Computed values

1. zinc-blende CdTe [F-43m], interstitial H, charge +1, C3v symmetry: HSE06 at r2SCAN's lattice d(H–Te) at the defect (64-atom host supercell, 1 k-point) 1.665 angstrom